First-principles data

Task: estimate the PBEsol result for a Gd dopant on a Ti site in A15 Ti3Au (sublattice concentration 1/24).
Answer: lattice parameter a 5.075 Å, mean distance between the dopant and its 14 nearest neighbours 3.020 Å and volume change per atom 2.215 %

Q: What does r²SCAN give for a Si dopant on an As site in Ga4N3As [Pm] (sublattice concentration 1/4)?
A: The lattice parameter a is 5.575 Å, the b-axis lattice constant is 3.278 Å, the unit-cell edge length c is 5.999 Å, the mean distance between the dopant and its 4 nearest neighbours is 2.300 Å and the volume change per atom is -0.577 %.

Q: What does r²SCAN give for Hf3Ir5 [Pbam]?
A: The lattice parameter a is 5.620 Å, the b-axis lattice constant is 11.15 Å, the unit-cell edge length c is 4.179 Å, the volumetric mass density is 18.98 g/cm^3, the average nearest-neighbor distance is 2.731 Å and the average distance d_avg from Hf to the 12 nearest atoms is 2.876 Å.

Q: What does r²SCAN give for Ga substituting for B in LaOs2B2 [Fddd] (1 in 12)?
A: The lattice parameter a is 6.618 Å, the b-axis lattice constant is 9.265 Å, the unit-cell edge length c is 10.33 Å, the mean distance between the dopant and its 4 nearest neighbours is 2.390 Å and the volume change per atom is 2.929 %.

Q: What does r²SCAN give for a Ta dopant on a Cu site in η-Ti4Cu2O (sublattice concentration 1/8)?
A: The lattice parameter a is 11.47 Å, the mean distance between the dopant and its 12 nearest neighbours is 2.741 Å and the volume change per atom is 2.017 %.

Task: estimate the r²SCAN result for an Al dopant on a Zn site (site 1 of 2) in Cd4Zn2STe5 [P1] (sublattice concentration 1/6).
Answer: lattice parameter a 4.471 Å, b-axis lattice constant 8.906 Å, unit-cell edge length c 9.999 Å, mean distance between the dopant and its 4 nearest neighbours 2.677 Å and volume change per atom 1.181 %

Task: estimate the r²SCAN result for UMoN4 [P4/mmm].
Answer: lattice parameter a 3.599 Å, unit-cell edge length c 5.057 Å, volumetric mass density 9.886 g/cm^3, average nearest-neighbor distance 2.177 Å and average distance d_avg from Mo to the 8 nearest atoms 2.166 Å

Q: What does r²SCAN give for Zr2V3Al [R-3m]?
A: The lattice parameter a is 5.084 Å and the unit-cell edge length c is 13.58 Å.

Task: estimate the r²SCAN result for FeNi7 [P4/mmm].
Answer: lattice parameter a 4.955 Å and unit-cell edge length c 3.480 Å

Q: What does r²SCAN+rVV10 give for As substituting for Se (site 1 of 2) in Mo2VSe2Te4 [P3m1] (1 in 8)?
A: The lattice parameter a is 3.516 Å, the unit-cell edge length c is 20.90 Å, the mean distance between the dopant and its 3 nearest neighbours is 2.472 Å and the volume change per atom is 0.676 %.

Task: estimate the r²SCAN result for a Ta dopant on a Ti site in spinel TiS2 (sublattice concentration 1/16).
Answer: lattice parameter a 9.823 Å, mean distance between the dopant and its 6 nearest neighbours 2.443 Å and volume change per atom 0.245 %

Q: What does HSE06 give for AgAlSe2 [P-4m2]?
A: The lattice parameter a is 3.949 Å and the unit-cell edge length c is 6.352 Å.